Simulation summary

rock-salt TiN (space group Fm-3m)
functional: PBE
electronic density of states near the Fermi level (within about 0.2 eV): 0.426 states/eV per atom
⟨vF⟩: 7.017 10⁵ m/s